DFT results

[r2SCAN with semicore states] amorphous InGaZnO4 (cooled at 270 K/ps), O atom (bonded to 1 In and 2 Ga at 1.85 to 2.12 Å), defect-free, quenched sample 2 (remark: such values missed their lab check; a learned potential made the glass): quadrupole coupling C_Q of ¹⁷O = 5.56 MHz